Simulation summary

| crystal | space group | theory | net magnetization [μB/atom] |
|---|---|---|---|
| SnSiF6 | R-3m | r2SCAN+rVV10 | 0.00 |